Ca3Zn4 intermetallic (space group No. 71), (0 1 0) surface plane, 8.8 Å film
functional: PBEsol
electronic DOS in a window of about ±0.2 eV centered on the Fermi energy: 0.867 states/eV per atom